Simulation summary

compound, case, theory, remark, result
Al(111) (clean surface), "N atom (in H3N2; bonded to H and N, and to 2 Al of the surface) of the adsorbed product of the step N2H4 → NHNH2* + H* (N2H4 dissociates at a bond to H), adsorbed at a surface density of 0.91 × 10¹⁴ per cm²", RPBE ΔSCF on r2SCAN+rVV10 geometries, not checked against measurements; the product may have lower forms, vacuum-referenced N 1s binding-energy shift (work function of the adsorbate-free surface added) vs. gas-phase N2H4 (N bonded to 2 H and N) -2.10 eV
θ-phase CuAl2(101) slab with Al/Cu-terminated face carrying an adlayer of C atoms, cell cross-section 1.41 nm^2, r2SCAN+rVV10//rev-vdW-DF2, "not checked against measurements; the surface itself rearranges; may be far too high, as forms that rebuild the surface were set aside", "average formation energy per adsorbate at a coverage of 8.5 nm⁻², relative to gas-phase CH4 and H2 2.15 eV"
SiH2I2 adsorbed on Ru/Si-terminated CsCl-type RuSi(110) precovered with 16.5 Ru per nm², cell cross-section 0.97 nm^2, rev-vdW-DF2, this method missed its lab check on clean surfaces; the program warned about an electronic state; an adsorbed state may be short-lived; it may split as it lands; it binds differently on the clean surface, "E_ads − E_ads(clean surface), positive if weaker 0.33 eV"
F on O's site in amorphous In-Ga-Zn oxide (In:Ga:Zn = 1:4:1), "at an O site originally bonded to Ga at 1.85 Å, Ga at 1.90 Å, Ga at 2.13 Å, Zn at 2.20 Å", r2SCAN meta-GGA, a learned potential made the glass; not checked against measurements; one site in one model, "Fermi level, counted upwards from the conduction band minimum, at which the ion takes two electrons and parts into a neutral O vacancy and a distant ion (charge +1) 0.66 eV"
polar orthorhombic Hf0.75Zr0.25O2 (space group 29) with cation-site Y at 12.5% and compensating O vacancies on 3.12% of the O sublattice, "σ = 0, one Hf21Zr7Y4O62 SQS supercell, coherent polarization reversal with polar/spacer layer exchange", DFT (PBEsol), not checked against measurements, "ΔEsw (switching barrier) 44.3 meV per formula unit; ΔE(reversed − initial), same dopant site occupancy 41.6 meV per formula unit; spontaneous polarization Ps (half the switched charge along c) 41.6 μC/cm2"
amorphous indium gallium zinc oxide with an atomic ratio of In:Ga:Zn = 2:3:1, "In atom (neighbours O at 2.09, 2.13, 2.16 and 2.45 Å; H at 1.74 Å; nearest metal Zn at 3.29 Å; 1.74 Å from the defect) at interstitial H (charge -1; as H on metal; nearest metals In at 1.7 Å, Zn at 2.7 Å, Zn at 2.9 Å, Ga at 3.3 Å and Ga at 3.8 Å)", LAK ΔSCF on r2SCAN geometries, "not checked against measurements; a learned potential made the glass; usually not the lowest form at this charge; includes a lasting rearrangement of the glass; without the cell's charged background, about 0.2 eV higher per unit of positive charge", indium 3d core-level binding energy minus its mean value in the film without defects -0.16 eV
SiH3CH3 on Co/Si-terminated CoSi(100) with 3.4 preadsorbed CH2CHCH2 per nm², cell cross-section 1.17 nm^2, rev-vdW-DF2, "the layer rearranges into a higher form than its reference, and a lower one may exist", adsorbate net charge from Bader charge analysis -0.07 e; change in surface work function after adsorption 0.11 eV; ω_max of the adsorbate (harmonic) 3015 cm-1
"(Mg, Zr)-codoped w-Al0.75Sc0.25N with Mg on 8.33% and Zr on 8.33% of cation sites", "zero stress, single Al28Sc12Zr4Mg4N48 SQS, lowest-energy unconstrained switching path found, 48 f.u. reversed", DFT (PBEsol), not checked against measurements, ΔEsw (switching barrier) 18.8 meV per formula unit